Simulation summary

crystal	case	method	remark	result
gaseous La(SiMe3)Cl2	name: dichloro(trimethylsilyl)lanthanum	B2GP-PLYP-D3(BJ)//ωB97X-D3(BJ)	not checked against measurements	vertical ionisation energy (VIE) 7.60 eV; adiabatic IE 6.84 eV; vertical electron affinity (VEA) 0.76 eV; EA_ad (rearranged anion structure) 1.20 eV; vertical detachment energy (VDE) of the structurally rearranged anion 1.50 eV
gaseous Ru(vtms)(CO)3	name: tricarbonyl(vinyltrimethylsilane)ruthenium	B2GP-PLYP-D3(BJ)//ωB97X-D3(BJ)	not checked against measurements	vertical ionisation energy (VIE) 7.98 eV; adiabatic IE 7.30 eV; vertical electron affinity (VEA) 0.50 eV; EA_ad (rearranged anion structure) 1.87 eV; vertical detachment energy (VDE) of the structurally rearranged anion 2.51 eV
gaseous Sc(NH2)(NEtMe)2	name: amidobis(ethylmethylamido)scandium	PBE0-D3(BJ)//ωB97X-D3(BJ)	not checked against measurements	vertical ionisation energy (VIE) 7.19 eV; AIE (cation rearranges) 6.68 eV; adiabatic electron affinity 0.25 eV; anion VDE 0.51 eV
gaseous VEt3(OH)	name: triethyl(hydroxo)vanadium	B2GP-PLYP-D3(BJ)//ωB97X-D3(BJ)	not checked against measurements	vertical ionisation energy (VIE) 6.82 eV; adiabatic IE 6.39 eV; vertical electron affinity (VEA) 0.63 eV; adiabatic electron affinity 1.19 eV
gaseous SnMe2(OMe)2	name: dimethoxodimethyltin	CCSD(T)//ωB97X-D3(BJ)	not checked against measurements	vertical ionisation energy (VIE) 9.68 eV; adiabatic IE 8.88 eV; adiabatic electron affinity 0.12 eV; anion VDE 1.89 eV
gaseous BBr3(NHMe2)	name: tribromo(dimethylamine)boron	PBE0-D3(BJ)//ωB97X-D3(BJ)	not checked against measurements	vertical ionisation energy (VIE) 9.04 eV; adiabatic IE 8.77 eV; adiabatic electron affinity EA_ad (anion fragments into a weakly bound complex) 0.54 eV; VDE (fragmented anion, loosely held together) 3.13 eV
gaseous Sn(allyl)Cl3	name: (allyl)trichlorotin	CCSD(T)//ωB97X-D3(BJ)	not checked against measurements	vertical ionisation energy (VIE) 9.88 eV; adiabatic IE 9.21 eV; vertical electron affinity (VEA) 0.43 eV; adiabatic electron affinity EA_ad (anion fragments into a weakly bound complex) 1.95 eV; VDE (fragmented anion, loosely held together) 4.64 eV
gaseous CrO2H(OiPr)	name: hydrido(isopropoxo)dioxochromium	CCSD(T)//ωB97X-D3(BJ)	not checked against measurements; spin-contaminated	vertical ionisation energy (VIE) 11.48 eV
gaseous WCl2Br3	name: tribromodichlorotungsten	CCSD(T)//ωB97X-D3(BJ)	not checked against measurements	vertical ionisation energy (VIE) 8.42 eV; adiabatic IE 8.35 eV; vertical electron affinity (VEA) 3.21 eV; adiabatic electron affinity 3.55 eV; anion VDE 3.62 eV
gaseous SbMe2Ph	name: dimethyl(phenyl)antimony	ωB97M-V//ωB97X-D3(BJ)	not checked against measurements	vertical ionisation energy (VIE) 8.34 eV; adiabatic IE 7.68 eV
gaseous Zr(NMe2)3(OSiH3)	name: tris(dimethylamido)(siloxo)zirconium	ωB97M-V//ωB97X-D3(BJ)	not checked against measurements	vertical ionisation energy (VIE) 7.96 eV; adiabatic IE 7.08 eV
gaseous MgCp(SiH3)	name: (cyclopentadienyl)(silyl)magnesium	PBE0-D3(BJ)//ωB97X-D3(BJ)	not checked against measurements	vertical ionisation energy (VIE) 8.64 eV; adiabatic IE 8.10 eV; adiabatic electron affinity 0.26 eV; anion VDE 0.83 eV
gaseous Co(CO)2(NO)(NMe3)	name: dicarbonyl(nitrosyl)(trimethylamine)cobalt	B2GP-PLYP-D3(BJ)//ωB97X-D3(BJ)	not checked against measurements; an electronic state is unsure	vertical ionisation energy (VIE) 7.85 eV
gaseous AlCl2(hmds)	name: (bis(trimethylsilyl)amido)dichloroaluminium	B2GP-PLYP-D3(BJ)//ωB97X-D3(BJ)	-	vertical ionisation energy (VIE) 9.13 eV
gaseous AsCl2(NiPr2)	name: dichloro(diisopropylamino)arsine	PBE0-D3(BJ)//ωB97X-D3(BJ)	not checked against measurements	vertical ionisation energy (VIE) 8.33 eV; adiabatic electron affinity 1.32 eV; anion VDE 3.41 eV
gaseous LaCp2H	name: bis(cyclopentadienyl)hydridolanthanum	r²SCAN-D4//ωB97X-D3(BJ)	not checked against measurements	vertical ionisation energy (VIE) 7.44 eV; AIE (cation rearranges) 6.34 eV; vertical electron affinity (VEA) 0.50 eV; adiabatic electron affinity 0.61 eV; anion VDE 0.59 eV